compound  space group  system  theory  remark  result
BaCuSn  Imm2  -  rev-vdW-DF2  -  mean density of states in a window of roughly ±0.2 eV centred on EF 0.379 states/eV per atom
CsI2  C2/m  +4.5% shear strain between [010] and [100]  HSE06  without LO-TO splitting  highest-frequency Γ mode without LO–TO splitting 170 1/cm